When In2Al3P5 (space group I-4m2) (at 1 GPa) is calculated with LDA (remark: without LO-TO splitting), the highest Γ-point phonon frequency is 455 1/cm. We ran PBEsol+D3(BJ) on K$_{3}$RbMg$_{4}$Bi$_{4}$ (space group I4mm, tetragonal) (remark: doubtful: it includes the strain energy of another functional's geometry) and found that its ΔE$_{f}$ is -0.5 eV/atom.